Calculated properties

Al-Os compound Al13Os4 [P-1], neutral vacant aluminum site (Va(Al)) (site 4 of 7), 34-atom cell, Os-rich by PBE => energy of formation 0.79 eV
calcium manganese silicide (CaMnSi) [P4/nmm], iron substituting for manganese (Fe(Mn)), 25% Fe by PBE => a 3.916 Å, lattice parameter c 7.694 Å, average distance from the impurity site to the 4 nearest atoms 2.370 Å, change in average atomic volume -1.728 %